Formula	Symmetry	System	Method	Remark	Result
ZrSiO₄ in the amorphous state	-	reaction Si-O + H2 → Si-H + H-O of one molecule with one Si-O bond, local geometry of one site picked for a low-energy final state: 1.67 Å bond from the attacked Si (4 O ligands) to the leaving O (bound to 1 Si and 2 Zr, angles to the bond 98° and 105°)	rev-vdW-DF2 on r2SCAN+rVV10 geometries	the same calculation in r2SCAN+rVV10 missed its lab check on reaction energies; a learned potential made the glass; the search is unsure in glasses with a metal	E(product) − E(empty glass) − E(free molecule) 0.52 eV
α-cristobalite SiO₂ cut along the (101) plane and hydroxylated to 4.9 Q³ Si–OH groups per nm²	-	etch step (*O)SiF3 + HF(g) + MeOH(g) → *OH + CH3OH(g) + SiF4(g) (HF breaking the last Si-O back bond, with MeOH as the proton's relay; once the site has reacted with 2 HF), in-plane cell area of 1.63 nm²	RPBE//r2SCAN+rVV10	not checked against measurements	combined adsorption energy E_ads of both molecules in the pre-reaction complex (negative if favourable) -0.32 eV; ΣE(isolated products) − ΣE(isolated reactants) -0.46 eV; overall reaction energy at the best site identified (reactants and products both separated) -0.53 eV; ΔE_rxn from isolated reactants to adsorbed products (before desorption) -0.55 eV; combined desorption energy of the two volatile products 0.10 eV
hydroxylated rutile SnO2(110), with 4.7 terminal OH and 4.7 bridging OH per nm²	-	ordered monolayer of the silanetriol C8H20O3Si (O-H* + R-Si(OH)3 → O-Si(OH)2R* + H2O, R = octyl), grafting density 4.66 molecules/nm², 2 per simulation cell	r2SCAN+rVV10 on rev-vdW-DF2 geometries	not checked against measurements; sensitive to the slab's thickness; the silanes aren't cross-linked	average reaction energy per adsorbate (uncoated surface and gas as reference, negative = favourable) -0.88 eV
sinoite (Si₂N₂O)	-	Bi_{Si} center, net spin moment: 0 μB for charge +1, 1 μB for charge 0	DD-r2SCAN + one-dimensional multiphonon theory with HSE06 coupling	such values missed their lab check badly, and real capture can be far faster	hole-capture cross section of the 0 charge state at 300 K, direct multiphonon process 8.1e-20 cm²
initially bare ZrN(100), after replacing 9.5 N per nm² by 3 F each	-	0.84 nm² cell	r2SCAN+rVV10	a rebuilt layer, which a real surface needn't reach; its electronic state is in doubt	broken backbonds per supercell 3
amorphous Si₃N₄ functionalized with NH₂ (4.3/nm²) and NH (4.3/nm²)	-	etch step (*N)3SiF + HCl(g) → (*N)2SiClF + *NH (HCl breaking the Si-N back bond), attack on the 1.73 Å bond of the Si with pre-reaction bonds to F (1.60 Å) and N (1.73, 1.76, 1.78 Å), in a cell of 1.16 nm²	rev-vdW-DF2//r2SCAN+rVV10	not checked against measurements; a proton is already shared or passed in the adsorbed state; one patch of a glass that a learned potential made; one site of one small amorphous model; the surface is metastable, as it has a lower form	ΔE_ads prior to reaction (< 0 when bound) -1.04 eV
4H-SiC	-	(Si_{C} + Oᵢ) complex, 4H polytype, charge +1, spin 1/2, on the quasi-cubic site of C, about C1 symmetry, nucleus: C with 4 Si at 1.87 to 1.89 Å, 5.91 Å from the atom with the most spin	r2SCAN on HSE06 geometries	this charge is never the stable one; in a test radical the isotropic part was over 25% off the all-electron value	A_iso(¹³C) 18.7 MHz; ¹³C anisotropic hyperfine parameter b (A∥ = a + 2b) 2.62 MHz
reaction Co(Me-amd)2* → Co(CH3NC(CH3)NCH2)(Me-amd)* + H* on Co/Si-terminated CoSi(100) precovered with 5.1 CH3 per nm²	-	1.56 nm² cell, Me-amd: N,N'-dimethylacetamidinate	RPBE//rev-vdW-DF2	the reactant is unbound in this method, so this means little	barrier height from the adsorbed reactant to the transition state 1.45 eV
Cl guest atoms at the symmetric (101̄3)[12̄10] tilt boundary of hcp Ru	-	sitting substitutionally on Ru positions, solute excess counted as 2.25 solute atoms per nm²	r2SCAN	-	minimum Cl–Ru separation 2.34 Å; Bader charge qB of the Cl impurity -0.52 e; extra boundary-normal displacement of the grains compared with the clean boundary (positive = expansion) 0.01 Å
(2×1)-reconstructed Ge(100) surface with one OH/H pair on every dimer and all OH on the same side of the row	-	etch step (*Ge)2(*GeH)Ge(OH) + HBr(g) → (*Ge)2GeBr(OH) + *GeH2 (HBr breaking the Ge-Ge dimer bond), Ge site (starting bonds O 1.80, Ge 2.44, Ge 2.45, Ge 2.51 Å) whose 2.51 Å bond is broken, cell area 1.28 nm²	transition-state theory on r2SCAN+rVV10	this method missed its lab check on barriers; a higher saddle may lie on the way	log10 of the rate of passage through the TS in s⁻¹ per free site from the gas-phase reactant at 1 Torr and 250 °C -3.6; log10 of the rate of passage through the TS in s⁻¹ per free site from the gas-phase reactant at 1 Torr and 600 °C -1.0
antipolar orthorhombic (Pbca) HfO2 with Y on 12.5% of the cation sites and compensating vacancies on 3.12% of the O sites, with the dopants clustered on neighbouring sites	-	stress-free, Hf28Y4O62 cell	PBEsol	-	shortest pseudocubic lattice parameter 5.038 Å; pseudocubic lattice parameter bpc, with apc ≤ bpc ≤ cpc 5.109 Å; longest cell edge in the pseudocubic setting 5.227 Å
Si(100)-(2×1), with one NH2 and one H on each dimer, and every NH2 on the same side of the row	-	surface N atom (bonded to 2 H and Si, and to Zr of the adsorbate; 0.1 Å below the adsorbate-free surface's top heavy atom) beside intact adsorbed Zr(NMe2)4, coverage 0.85 per nm²	PBEsol ΔSCF on r2SCAN+rVV10 geometries	its lab check passed, but had no case like this	binding energy Eb of the nitrogen 1s level with respect to the vacuum level of the surface without adsorbates (calibrated to one measured line) 402.66 eV
a-In–Ga–Zn–O with cation ratio In:Ga:Zn = 2:1:3	-	O atom (bonded to 2 In and 2 Zn; to 2 In and 1 Zn without the defect; 2.73 Å from the defect) at interstitial H (charge -1; as a hydroxyl; nearest metals Zn at 2.6 Å, Zn at 2.6 Å, In at 2.6 Å, In at 2.8 Å and In at 2.8 Å)	LAK on r2SCAN geometries	such values missed their lab check; a learned potential made the glass; it may ionize in a larger cell; metals trap two of the electrons, and in HSE06 such forms are almost never as stable as charge +1; includes a lasting rearrangement of the glass	electric quadrupole coupling constant C_Q of the O-17 nucleus -2.69 MHz
an extra W atom in hydrogenated amorphous silicon nitride (SiN:H) with 20% H	-	Fermi level at mid-gap	r2SCAN+rVV10 on r2SCAN geometries	not checked against measurements; the glass is a bond-switching model; no lower charge was tried	lowest-energy charge state 0.00 e
reactant complex of the gas-phase ligand exchange Ni(Me-amd)2 + AlH3 → NiH(Me-amd) + AlH2(Me-amd)	-	singlet; Me-amd: N,N'-dimethylacetamidinate	PW6B95-D3(BJ)//ωB97X-D3(BJ)	not checked against measurements; spin-contaminated	relative enthalpy at 298 K (vs. separated reactants) -141.7 kJ mol⁻¹
a single Mn adatom at an A step (with a square microfacet) of Ag(111)	-	-	transition-state theory on PBEsol with r2SCAN+rVV10's prefactor	the same calculation in r2SCAN+rVV10 missed its lab check on barriers; the adatom is metastable, as it's lower once it enters or rearranges the surface	single-path hop rate of a step-attached adatom along the step foot at 25 °C 2.4e+06 s⁻¹; single-path hop rate of a step-attached adatom along the step foot at 100 °C 4.2e+07 s⁻¹; single-path hop rate of a step-attached adatom along the step foot at 250 °C 1.1e+09 s⁻¹; single-path hop rate of a step-attached adatom along the step foot at 400 °C 6.6e+09 s⁻¹
hydroxylated m-HfO₂(001) at a bridging OH coverage of 7.6 nm⁻²	-	surface Hf atom (bonded to 6 O, and to F of the adsorbate; 1.1 Å below the adsorbate-free surface's top heavy atom) beside reacted ClF3 (split into ClF2 (on Hf and O) and F (on Hf)), areal coverage of 0.95 per square nanometer	r2SCAN ΔSCF on r2SCAN+rVV10 geometries	its lab check passed, but had no case like this; other products may be lower; less sure for a transition metal in a compound	ΔEB(Hf 4f7/2) relative to the substrate line 0.66 eV; initial-state part of BE(Hf 4f7/2) − BE(substrate Hf 4f7/2) 0.45 eV; final-state contribution to the Hf 4f7/2 core-level shift relative to the substrate peak 0.21 eV
free-standing wurtzite (P6_3mc) GaN(0001) slab with 6 cation layers	-	2×2 surface unit cell (35 Å²) with 1 each of NH₂⁻ and H⁺ adsorbed on the positive and negative sides, respectively	r2SCAN+rVV10	not checked against measurements; unsure, as the film's gap is nearly or fully closed in r2SCAN+rVV10; only metastable; rough	ΔE(S→T) -0.5 eV
Ga₂O₃ in the amorphous state	-	O atom (bonded to 3 Ga; 2.84 Å from the defect) at an O vacancy holding one H (charge -1; as H on metal; the missing O was bonded to 3 Ga; nearest metals Ga at 1.6 Å, Ga at 1.9 Å, Ga at 2.1 Å, Ga at 3.2 Å and Ga at 3.4 Å)	LAK on r2SCAN geometries	such values missed their lab check; a learned potential made the glass; metals trap two of the electrons	electric quadrupole coupling constant C_Q of the O-17 nucleus 5.41 MHz
gallium dangling bond back-bonded to three nitrogen atoms near the interface of SiO₂ on polar Al₀.₂₅Ga₀.₇₅N faces	-	0.6 Å into the Al0.25Ga0.75N from interface 1, the metal face, (0001), of Al0.25Ga0.75N against SiO2, total charge 0, reaction: among the atoms of Ga-H + HF, a step that breaks Ga-H and F-H and forms Al-F and H-H	HSE06 + transition-state theory with a kT/h prefactor	one path at one site in one model; a more direct path may be much lower; an end point may not be fully relaxed; not checked against measurements	log10(k_rev/s⁻¹) with zero-point energy correction at 125 °C 5.5; log10(k_rev/s⁻¹) with zero-point energy correction at 400 °C 8.7
isolated Bi adatom at the A-type step (square microfacet) of Os(0001)	-	-	transition-state theory on PBEsol with r2SCAN+rVV10's prefactor	the same calculation in r2SCAN+rVV10 missed its lab check on barriers	single-path hop rate of a step-attached adatom along the step foot at 25 °C 460 s⁻¹; single-path hop rate of a step-attached adatom along the step foot at 100 °C 41000 s⁻¹; single-path hop rate of a step-attached adatom along the step foot at 250 °C 6.9e+06 s⁻¹; single-path hop rate of a step-attached adatom along the step foot at 400 °C 1.2e+08 s⁻¹
perovskite BaTiO3 with 1 Mg for Ti and 2 Nb for Ti in 8 formula units	-	lowest arrangement found, stress-free, space group Cm, pseudocubic axes a ≤ b ≤ c	PBEsol	the same calculation in r2SCAN+rVV10 missed its lab check; the cell is polar, so this may be a frozen ferroelectric's response	soft-mode frequency along the a axis 95 cm⁻¹; soft TO mode frequency for E ∥ b 129 cm⁻¹; soft-mode wavenumber along c 129 cm⁻¹; proportion of the ionic dielectric response along a arising from the soft phonon 0.23; soft-mode fraction of the ionic dielectric tensor component ε_ion,bb 0.17; soft-mode fraction of the ionic dielectric constant along c 0.17
zinc-blende InP	F-43m	Mg on In's site next to P on In's site, charge +1, Cs symmetry, local vibrational mode: the 9th highest of 12 found about its light atoms, in a phonon gap	r2SCAN	further local modes may be missing	fraction of the mode's kinetic energy localized on the defect's Mg atom 0.27; mode KE fraction on one P at 2.50 Å from defect Mg (higher of 2 values) 0.12; lower of the kinetic energy distribution (KED) fractions for the 2 phosphorus atoms 2.50 Å from the defect's magnesium 0.09; largest single-atom fractional contribution to the kinetic energy of the mode among 3 nearby indium atoms 0.09; fractional contribution of a nearby indium atom to the kinetic energy of the mode (2nd highest of 3 such contributions) 0.07; fraction of the mode's kinetic energy on a nearby In atom (3rd largest contribution among 3 such atoms) 0.06
bare Mo(110)	-	band of the scissor of CH2 bonded to C and Ru (mixed with the C-C stretch of CH2 bonded to C and Ru; 2 modes per cell) at the reacting site after the step Ru(dmbd)(CO)3 → Ru(dmbd)(CO)2* + CO* (dmbd = 2,3-dimethylbutadiene), 1.1 nm² cell	r2SCAN+rVV10	such values missed their lab check in r2SCAN+rVV10; the product may have lower forms	ω_harm (lowest mode of the band) 1494 cm⁻¹; ω_harm (highest mode of the band) 1504 cm⁻¹